HSE06-D3(BJ)//r2SCAN+rVV10 with a ωB97M-V cluster correction run on β-Si3N4(0001) with 6.0 NH2 and 6.0 NH per nm², reaction N-SiH2(NEt2)* + NH2 → N-SiH(NH2)(NEt2)* + H (ligand's substitution by a radical; following N-H* + SiH2(NEt2)2 → N-SiH2(NEt2)* + HNEt2; the grafted Si is bonded to one NH of the surface), 1.50 nm² cell (remark: not checked against measurements) finished: E_rxn (separated products vs. separated reactants) = -0.83 eV, E(adsorbed products) − E(separated reactants), before desorption = -0.82 eV, energy needed to release the adsorbed product into the gas phase = -0.02 eV
rev-vdW-DF2 run on the reaction Al(acac)Cl* → Al(acac)* + Cl* on Al-terminated NiAl(100), acac: acetylacetonate (remark: this method puts whole depositions too far uphill) finished: ΔE of reaction with adsorbates at infinite separation = 0.44 eV
optB88-vdW//rev-vdW-DF2 run on Si2H6* → SiH3SiH2* + H* on I-precovered, Si-terminated NbSi2(10-12) (5.2 I/nm²), in-plane cell area 1.53 nm² (remark: not checked against measurements; the surface itself rearranges; an adsorbed state may be short-lived; the layer rearranges into a higher form than its reference, and a lower one may exist) finished: ΔE of reaction with adsorbates at infinite separation = -0.62 eV
rev-vdW-DF2 run on Langmuir–Hinshelwood step AlCl(a) + H(a) → Al(a) + HCl(a) on the Al-terminated (10-11) face of Ni2Al3 (remark: this method puts whole depositions too far uphill) finished: ΔE of reaction with adsorbates at infinite separation = 1.89 eV